Computed values

BLYP run on ZrMnF6 (space group R-3) finished: magnetic moment = 0.62 μB per atom
GGA-PBEsol run on Cu4Ru (space group I4/mmm) finished: bulk modulus B = 196 GPa